Compound  Space group  Case  observed  Theory  Result
ScSeCl  Pmmn  -  -  HSE06+D3  volume 25.4 Å³/atom
Nb10AgAu  C2/m  -  -  r²SCAN  bulk modulus 179 GPa
CuAgIn2S4  I-4  -  -  PBEsol  D_calc 4.937 g/cm3; mean nearest-neighbor separation 2.362 angstrom; lattice parameter along the a axis 5.615 angstrom; c 11.29 angstrom; average distance from Cu to its 4 nearest neighbors 2.285 angstrom; average distance from Ag to its 4 nearest neighbors 2.498 angstrom
SrAgGe3  I4mm, No. 107  -  -  MACE-MPA-0 (machine-learned potential)  volume 22.8 Å³/atom
Fe3Al (triiron aluminide)  Fm-3m, No. 225  +2% biaxial strain in (001), no Poisson relaxation  unstrained Fe3Al (Fm-3m): band gap = 0 eV (metallic, no gap)  r2SCAN+SOC  theoretical bandgap energy 0.00 eV
Ta4GaC2P  P-6m2, No. 187  -  -  HSE06  min. optical phonon freq. at Γ (imag. as negative) 82.15 1/cm
Mg3ZnN  Pm-3m, No. 221  -  -  SCAN  density of states N(E) averaged over approximately E_F ± 0.2 eV 0.317 states/eV per atom
ScPd2Zn  P4/mmm, No. 123  -  -  r²SCAN  electron-phonon resistivity at 300 K 18.0 μΩ-cm